interstitial H in loosely packed, low-density amorphous InGaZnO4 (5.24 g/cm³), 168-atom sample no. 1 by r²SCAN + transition-state theory (remark: a learned potential made the glass; not checked against measurements) => H/D diffusivity ratio, DH/DD, at 100 °C 1.6, H/D diffusivity ratio, DH/DD, at 200 °C 1.6, H/D diffusivity ratio, DH/DD, at 300 °C 1.6, H/D diffusivity ratio, DH/DD, at 400 °C 1.5